{"formula": "ordered Hf₁.₅Zr₁.₅Os", "sg": "P4/mmm", "xc": "the RPA on formation and cohesion (on r2SCAN's orbitals)", "cohesive energy by the RPA [eV per atom]": 7.09}
{"formula": "rock-salt ZrN", "sg": "Fm3̄m", "xc": "the RPA on formation and cohesion (on r2SCAN's orbitals)", "cohesive energy by the RPA [eV per atom]": 7.20, "experiment": "cohesive energy = 335 kcal/mol"}